r²SCAN+rVV10 gives HgP (R-3m) a density ρ of 8.35 g/cc and an energy of cohesion of 2.12 eV/atom.
G0W0 from r²SCAN gives Ta3SiN4 (Pm-3m) a τe at 2 eV (G₀W₀) of 3.9 fs, an inelastic mean free path of electrons at 2 eV from one-shot GW of 1.94 nm, an inelastic mean free path of electrons at 5 eV from one-shot GW of 1.2 nm, a hot-hole lifetime at 2 eV (G0W0) of 5.9 fs and a hole IMFP at 2 eV (G0W0) of 5.8 nm.